Computed values

| formula | space group | functional | result |
|---|---|---|---|
| AlNiCoTa | P4mm | DFT (r2SCAN) | C<sub>13</sub> 157.3 GPa; C<sub>33</sub> 318.0 GPa; C<sub>44</sub> 137.5 GPa; Hill-averaged Poisson ratio 0.293; aggregate compressional wave velocity V<sub>P</sub> 5.680 km/s; polycrystalline shear wave velocity 3.071 km/s |
| NbHfC<sub>2</sub> | P4/mmm | DFT (PBEsol) | C<sub>13</sub> 117.6 GPa; C<sub>33</sub> 624.0 GPa; C<sub>44</sub> 181.3 GPa; unscreened plasma energy averaged over polarisation directions 6.084 eV; Drude plasma frequency for light polarized in the basal plane 5.880 eV; intraband plasma energy for polarisation parallel to the c axis 6.473 eV |
| PbGeSeTe | R3m | DFT (PBEsol) | C<sub>13</sub> 29.82 GPa; C<sub>33</sub> 58.63 GPa; C<sub>44</sub> 34.27 GPa; Hill-averaged Poisson ratio 0.240; aggregate compressional wave velocity V<sub>P</sub> 3.313 km/s; polycrystalline shear wave velocity 1.939 km/s |
| PtTa<sub>2</sub>W | P4/mmm | DFT (r2SCAN) | C<sub>13</sub> 227.9 GPa; C<sub>33</sub> 335.4 GPa; C<sub>44</sub> 107.6 GPa; unscreened plasma energy averaged over polarisation directions 4.988 eV; Drude plasma frequency for light polarized in the basal plane 4.966 eV; intraband plasma energy for polarisation parallel to the c axis 5.032 eV |